half-Heusler NbIrGe, gap: HSE06, wavelength: 365, period: 100, width: 30, height: 150 by an index that was given by hand (remark: with an index that was given by hand) -> wire-grid transmittance at 365 nm 58 %, film's refractive index n at 365 nm 4.03, film's extinction coefficient k at 365 nm 2.47